First-principles data

According to PBEsol, 4-atom rhenium cluster on the (111) surface of rhodium (unreacted with the surface) (remark: the same calculation in r2SCAN+rVV10 missed its lab check) has a heaped or upright minus flat-lying energy difference of 1.19 eV.
According to LAK ΔSCF on r2SCAN geometries, the metal atom (of those within 4 Å) whose 1s level changes most at interstitial H (charge +1) in amorphous In-Zn oxide (In:Zn = 1:2) (remark: not checked against measurements; a learned potential made the glass; without the cell's charged background, about 0.2 eV higher per unit of positive charge; some sites aren't minima in HSE06; some sites include a lasting rearrangement of the glass) has a Zn 2p BE shift vs. the defect-free film's Zn mean (average of 21 Zn sites) of 0.25 eV, a Zn 2p BE shift vs. the defect-free film's Zn mean (lowest of 21 Zn sites) of -0.24 eV, a Zn 2p binding energy minus its mean over Zn atoms in the defect-free film, highest of 21 sites where the atom in question is Zn of 0.54 eV, a Zn 2p core-level shift (CLS) averaged over the 17 sites with 4 O as bonded neighbours and referenced to the mean Zn binding energy in the defect-free film of 0.28 eV and a Zn 2p core-level shift (CLS) averaged over the 3 sites with 5 O as bonded neighbours and referenced to the mean Zn binding energy in the defect-free film of 0.02 eV.
At the DD-r2SCAN level, C on N's site next to Si on N's site in β-Si3N4 (P63/m) (in its lowest form at each charge) (remark: the pair may not be bound; not checked against measurements) shows a relaxation volume (charge state -2, electron reservoir at the VBM) of 15.8 Å3, a relaxation volume (charge state -2, electron reservoir at the CBM) of 11.3 Å3, a change in formation energy per unit tensile biaxial strain in the (001) plane for charge state -2 with the Fermi level at the valence band maximum of -336 meV/%, a dE_f/dε for uniaxial stress ∥ [100] (ε > 0 in tension, q = -2, EF = E_VBM, min. over orientations) of -273 meV/% and a maximum strain derivative of the defect formation energy over orientations, uniaxial tension along [100], charge state -2, Fermi level at the VBM of 149 meV/%.
At the r²SCAN level, Ti substituting for Al at the coincidence interface of Al-terminated θ-CuAl2(001) with O-terminated α-quartz SiO2(0001) (one solute atom per 1.08 nm², matched at 3:5 surface cells, rotated by 15°, SiO2 strained by 3.5% and -0.4%) (remark: not checked against measurements; an idealized interface, with no sites tried inside the SiO2; the partner has distorted; the conductor would break within itself first; the fracture surfaces are metastable; the bare oxygen-rich face may have a lower form) shows a ΔEFS of a substitutional solute, bulk CuAl2 site to CuAl2 fracture surface (negative if bound) of -0.07 eV.
According to r²SCAN, an O atom (bonded to 2 In and 1 Ga; 2.71 Å from the defect) at an O vacancy with one H 3.4 Å away (charge -1; as H on metal; the missing O was bonded to 3 In and 1 Ga; the metals nearest to the vacant site are In at 1.5 Å, In at 2.0 Å, Ga at 2.2 Å, In at 3.3 Å and Ga at 3.6 Å) in amorphous In-Ga oxide (In:Ga = 1:1) (remark: such values missed their lab check; a learned potential made the glass; metals trap two of the electrons, and in HSE06 such forms are almost never as stable as charge +1) has a ¹⁷O quadrupole coupling constant (C_Q) of 3.94 MHz and a quadrupolar asymmetry of 0.62.
According to PBEsol on r2SCAN geometries, Sc diffusion by exchange with a vacancy in niobium subnitride (No. 162) (on Nb's site, paired with a vacancy of Nb) (remark: the same calculation in r2SCAN missed its lab check) has an extrinsic diffusion activation energy (fixed vacancy concentration) of 3.25 eV.
At the r2SCAN+rVV10 level, the band of the torsion of OH bonded to Ga (mixed with the Ga-O stretch of OH bonded to Ga; the highest in wavenumber of 4 such; one mode per cell) on GaN(0001), with OH on three in four of the top Ga atoms and H2O on the rest (1.0 nm² cell) (remark: the slab has an unscreened polarization field) shows a contribution of the assigned motion to the band of 49 %.
At the r²SCAN level, an Ar_i center in platinum dialuminide (No. 225) (most stable site, Ar takes a site of Pt and pushes that atom out, Ar next to 8 Al and 1 Pt, host Pt displaced off the lattice sites, Ar taken from Ar gas) (remark: not checked against measurements; the lowest interstitial has a host atom off its site, which may take a high barrier to reach; in the undisturbed crystal it would dissolve less, bind to vacancies much more strongly and perhaps move faster) shows a solution energy E_sol excluding zero-point energy of 4.70 eV and a zero-point-corrected energy of solution ΔE_sol of 4.73 eV.
At the transition-state theory on r2SCAN+rVV10 level, the reaction CH3* + H* → CH4(g) (recombinative desorption) at two bonded surface atoms (Ga-CH3 and N-H) on clean GaN(10-10) but for one Si atom in the closest like top site not directly bonded to the site (1.32 nm² cell) (remark: this method missed its lab check on barriers) shows a base-10 logarithm of the barrier-crossing rate constant in s⁻¹ at 700 °C of 1.5, a base-10 logarithm of the barrier-crossing rate constant in s⁻¹ at 900 °C of 3.5 and a base-10 logarithm of the barrier-crossing rate constant in s⁻¹ at 1100 °C of 4.9.
According to r2SCAN with semicore states, an O atom (bonded to 2 In and 2 Zn at 2.02 to 2.22 Å) in a-In–Ga–Zn–O with cation ratio In:Ga:Zn = 5:1:6 (defect-free, quenched sample 5) (remark: such values missed their lab check; a learned potential made the glass) has a ¹⁷O quadrupole coupling constant (C_Q) of -1.94 MHz.
At the HSE06 level, N on Ge's site next to Si on Ge's site in diamond-cubic Ge (Fd-3m) (at the measured lattice, charge 0, spin 1/2, about Cs symmetry, nucleus: N with 1 Si at 1.80 Å and 2 Ge at 1.99 to 2.00 Å, part of the defect, 3.02 Å from the atom with the most spin) shows a ¹⁴N A-tensor eigenvalue of smallest magnitude of 36.2 MHz, an intermediate-magnitude principal value of the ¹⁴N hyperfine tensor of 36.4 MHz, a principal ¹⁴N hyperfine coupling constant of largest magnitude of 46.6 MHz and a core-polarization contribution to the ¹⁴N isotropic hyperfine coupling constant of -2.94 MHz.
At the PBEsol on HSE06 geometries level, a Si dangling bond (backed by three O) (charge +1; 1.0 Å into the amorphous SiO2 from the interface; nearest its centre are Si at 0.0 Å, O at 1.6 Å and O at 1.6 Å) in a stack of SiO2/Si(111) (model 2) (remark: atoms' shifts narrowly missed their lab check; one small model of the interface) shows a defect-induced Si 2p core-level binding-energy shift without final-state effects, for an individual atom 0.0 Å from the defect centre of 2.13 eV, a defect-induced O 1s core-level binding energy shift (initial-state approximation, single atom at 1.6 Å from the defect centre, lower-valued of 2 groups there) of 0.91 eV, a mean initial-state O 1s core-electron binding energy shift (ΔCEBE) induced by the defect on 2 atoms lying 1.6 Å from its centre, the higher in value of 2 classes at that radius of 1.09 eV, a defect-induced O 1s core-level binding-energy shift without final-state effects, for an individual atom 1.8 Å from the defect centre of 2.72 eV, a defect-induced Si 2p core-level binding energy shift (initial-state approximation, single atom at 3.0 Å from the defect centre, lower-valued of 2 groups there) of 0.42 eV and a change in Si 2p binding energy on introducing the defect (initial-state model, single atom, higher in value of 2 kinds of site 3.0 Å from the defect centre) of 1.26 eV.
At the LC-ωPBE-D3(BJ)/SMD//B3LYP-D4 level, Al–N bond cleavage in Al(NH2)2(NH3)-NHAl(NH2)2(NH3) (a cluster model of AlN) by HF together with H3O⁺ in aqueous solution (3 further explicit waters, etchant at 1 mol/L, its parts already together, a path on which the metal first binds the new group) (remark: this method missed its lab check; includes the metal's uptake of water; the metal may hold too few waters; forms with a further bridge, which can be much lower, were left out) shows a G(reactant complex) − G(separated reactants) at 25 °C of -435.7 kJ/mol, a G(TS1) − G(separated reactants) for Al–F formation at 25 °C of -395.3 kJ/mol, a ΔG(INT) relative to isolated reactants (bond unbroken, new metal-bound group other than H₂O, T = 25 °C) of -463.8 kJ/mol, a Gibbs energy of the Al–N cleavage transition state (TS2) at 25 °C measured from the reactants at infinite separation of -385.2 kJ/mol and a ΔG of the product complex vs. separated reactants (25 °C) of -487.7 kJ/mol.
According to HSE06-D3(BJ)//r2SCAN+rVV10, the reaction NH3(g) + CH3* → NH2* + CH4(g) (exchange with a surface group; the molecule's H atom bonds to the surface group's C atom, and the rest of the molecule stays on the surface) at a surface Ga atom on otherwise H-covered Al0.5Ga0.5N(0001) (H on three top atoms in four, a neighbouring Ga bears H, 1.02 nm² cell) (remark: not checked against measurements; one random arrangement of the alloy) has an E_ads before reaction (negative = bound) of -2.40 eV, a reaction energy from separated reactants to separated products of -1.01 eV, a reaction energy from isolated reactants to adsorbed products (before desorption) of -1.40 eV and an energy required to desorb the gaseous product of 0.39 eV.
At the HSE06 level, an O atom (bonded to 2 Si at 1.62 Å with an angle of 128°; 3.1 Å from the defect's centre; 2.1 Å into the amorphous SiO2 from the interface) at an N dangling bond (backed by two Si) with O in place of the N (charge 0; 0.1 Å into the amorphous SiO2 from the interface) in a stack of nitrided SiO2 on Si0.75Ge0.25(110) coherently strained to Si (remark: one small model of the interface) shows a net charge on O from ground-state IAO population analysis of -0.92 e.
At the r2SCAN on r2SCAN+rVV10 geometries level, one triplet O2 molecule in vitreous GeO2 (remark: not checked against measurements; a learned potential made the glass; the search can miss sites where the gas takes an electron or reacts) shows an incorporation energy at the lowest-energy site (relative to the isolated gas species, negative if bound, median of 5 supercells) of -0.08 eV.
At the HSE06 level, a Si_i center in magnesium aluminum oxide spinel shows a minimum Si–O interatomic distance in charge state +2 of 1.68 angstrom, a minimum Si–O interatomic distance in charge state 0 of 1.66 angstrom, a minimum Si–O interatomic distance in charge state -1 of 1.69 angstrom and a minimum Si–O interatomic distance in charge state -2 of 1.75 angstrom.
At the HSE06 + transition-state theory with a kT/h prefactor level, a regular (non-defect) N atom near the Si4O5N2-on-Si(001) interface (0.6 Å into the Si from interface 1, total charge +1, reaction: H in a bond of the channel → H on the interface's N) (remark: one path at one site in one model; the products have a lower arrangement; not checked against measurements) shows a log10 of the ZPE-corrected reverse rate constant in s⁻¹ at 125 °C of -0.3 and a log10 of the ZPE-corrected reverse rate constant in s⁻¹ at 400 °C of 5.3.
At the harmonic transition-state theory on RPBE//rev-vdW-DF2 level, the reaction MoCl4* + SiI3* → MoCl3* + SiClI3* on hexagonal MoSi2(10-11) with Si termination (remark: the surface itself rearranges; a lower path, on which other bonds change too, may exist) shows a log10 of the reverse reaction rate per site in s⁻¹ at unit coverages and 300 °C of -0.1.
At the HSE06 (partly with r2SCAN force constants) + T-matrix and Boltzmann transport level, a Na_i center in cubic diamond (carbon) (charge -1, no free-carrier scattering, 1e20 defects/cm³) (remark: the same calculation in r2SCAN missed its lab check on dopants that give free carriers; from a small supercell, whose images affect the defect strongly) shows a κph at T = 200 K of 1160 W/mK, a κph at T = 400 K of 445 W/mK and a κph at T = 600 K of 367 W/mK.
At the transition-state theory on RPBE//r2SCAN+rVV10 level, the reaction Cl* + H* → HCl(g) (recombinative desorption) at two top atoms that face each other across a trough (Ga-Cl and P-H) on otherwise clean GaP(110) (1.25 nm² cell) (remark: r2SCAN+rVV10 missed its lab check on barriers; the saddle may be that of another motion) shows a common logarithm of the barrier-crossing rate coefficient in s⁻¹ at 400 °C of 7.3, a common logarithm of the barrier-crossing rate coefficient in s⁻¹ at 550 °C of 8.5 and a common logarithm of the barrier-crossing rate coefficient in s⁻¹ at 700 °C of 9.4.
At the r²SCAN level, Mn substituted on the Al site at the Al3Sc (L1₂) Σ11 (113)[1-10] symmetric tilt boundary (0.9 solute atoms per nm²) shows a minimum Mn-Al distance of 2.82 angstrom, a minimum Mn-Sc distance of 2.93 angstrom, a Bader charge of the Mn solute of -0.31 e, an increase in normal expansion over the pure, solute-free grain boundary of 0.00 angstrom and a magnetic moment of the Mn impurity of 3.79 μB.
At the rev-vdW-DF2 level, atomic Cl adsorbed on Si-terminated CoSi2(111) precovered with 3.4 (EtCp) per nm² (1.49 nm² cell) (remark: the layer rearranges into a lower form than its reference) shows a net atoms-in-molecules (AIM) charge of the adsorbate of -0.72 e, a work function shift upon adsorption of 0.07 eV and an upper end of the adsorbate's harmonic vibrational spectrum of 250 cm^-1.
According to r²SCAN, a Ge_N center in vanadium mononitride (No. 187) (remark: not checked against measurements) has a Ge impurity formation energy, referenced to bulk Ge and N2 of 7.94 eV.
According to LAK on r2SCAN geometries, an O atom (bonded to 4 Zn; 3.91 Å from the defect) at interstitial H (charge +1; as a hydroxyl; nearest metals Zn at 2.3 Å, Zn at 2.4 Å, Zn at 2.5 Å, Zn at 2.8 Å and In at 3.3 Å) in amorphous In-Zn oxide (In:Zn = 1:3) (remark: such values missed their lab check; a learned potential made the glass; includes a lasting rearrangement of the glass) has a ¹⁷O quadrupole coupling constant (C_Q) of 2.39 MHz.
At the r2SCAN on r2SCAN+rVV10 geometries level, the reaction W-O + HBr → W-Br + H-O of one molecule with one W-O bond in amorphous WO3 (at one 1.69 Å bond picked as typical, with the attacked W bonded to 5 O, and the leaving O to 1 W) (remark: not checked against measurements; a learned potential made the glass; its cells are open ones, with large voids; the search is unsure in glasses with a metal) shows an energy of the molecular precursor state relative to the gas-phase molecule plus the empty glass of -0.21 eV.
At the HSE06 level, diffusion of interstitial In in cubic scandium(III) oxide (path: the lowest for long-range travel, charge +1) (remark: a rival form or path lies close; not checked against measurements) shows a lowest principal value of the elastic dipole difference, saddle point minus orientation-averaged ground state (positive = expansive) of 7.1 eV, a middle eigenvalue of ΔP = P_saddle − ⟨P_ground state⟩, with ⟨ ⟩ the average over orientations (positive for lattice expansion) of 10.0 eV and a max. principal value of the migration dipole tensor, transition state minus orientational average of the ground state (> 0 for expansion) of 14.2 eV.
At the rev-vdW-DF2 level, the reaction SiH3CH3* → SiH2CH3* + H* on Si-terminated PtSi(011) (axes b < a < c) precovered with 4.4 PF3 per nm² (1.58 nm² cell) (remark: this method missed its lab check on clean surfaces' barriers; the layer has a lower arrangement that the search missed; counts from the reactant's rearranged layer; the search may have missed a lower arrangement of the layer) shows an ETS(covered) − ETS(clean), both relative to the gas phase of 0.23 eV.
According to ωB97M-V//ωB97X-D3(BJ), gaseous In(NH2)(NHtBu) (name: amido(tert-butylamido)indium) (remark: not checked against measurements) has an AEA of 1.90 eV.
At the HSE06 level, Si on P's site in zinc-blende InP (F-43m) (charge 0, spin 1/2, about Cs symmetry, nucleus: P with 4 In at 2.56 to 2.59 Å, 4.14 Å from the atom with the most spin, mean of 2 alike) (remark: sensitive to the k-mesh; the isotropic part lacks core polarization) shows a weakest principal phosphorus-31 hyperfine coupling of 2.22 MHz, an intermediate-magnitude principal value of the ³¹P hyperfine tensor of 2.86 MHz and a largest-magnitude eigenvalue of A(³¹P) of 68.4 MHz.
At the PBEsol on r2SCAN geometries level, the recoil ejection of H from the surface of reconstructed amorphous InGaZnO4 with OH (kick along the outward normal to the H atom, which has 1 H-O bond to the surface and is outermost, 1.16 nm² cell at 0 K) (remark: not checked against measurements; a learned potential made the glass) shows an energy cost of removing a neutral hydrogen atom with all atomic positions fixed of 5.37 eV.
According to one-shot HSE06 on r2SCAN+rVV10 orbitals and geometries, a free-standing (001) film of 6 cation layers cut from polar orthorhombic (Pca21) Hf0.5Zr0.5O2 (polar axis c, Hf and Zr in alternate planes, 1×2 cell, with 2 × (OH⁻ added on the positive face and H⁺ added on the negative face), doped with 2 Sc for Hf and 1 O vacancy per 53 Å² cell, dopants in the outermost cation layer at the polarization's positive face) (remark: not checked against measurements; includes a lasting rearrangement of the host) has a Sc doping energy relative to bixbyite Sc2O3 as reactant and monoclinic HfO2 as product of 0.031 eV per Sc.